Calculated properties

Compound & Space group & System & Functional & Remark & Surface energy γ [J/m²] \\
\hline
monoclinic C2 Ge1 Si5(010) & Cm & 7.1-Å-thick slab & PBE & - & 0.9 \\
C49 ZrSi$_{2}$(001) & - & 3.7-Å-thick slab & LDA & doubtful: it includes the strain energy of another functional's geometry & 1.8 \\